We ran r2SCAN on HSE06 geometries on the Sc_Mg-Ti_Mg associate in periclase (MgO) (+1 charge state, total spin 1, close to C2v) and found that its net spin on all the Mg atoms is 0.04 electrons, its net spin on all the O atoms is 0.29 electrons, its net spin on all the Sc atoms is 0.17 electrons and its net spin on all the Ti atoms is 1.50 electrons.